First-principles data

compound & symmetry & system & theory & remark & enthalpy relative to the P42/mnm structure [meV/atom] \\
\hline
CSe$_2$ & P6$_3$/mmc, hexagonal & P = 4 GPa & LDA & doubtful: it includes the strain energy of another functional's geometry & 429.3 \\
CS$_2$ & P6$_3$/mmc, hexagonal & P = 1.5 GPa & SCAN & doubtful: it includes the strain energy of another functional's geometry & 1463 \\
CTe2 & Pa-3 & at 2 GPa & HSE06 & doubtful: it includes the strain energy of another functional's geometry & -17.92 \\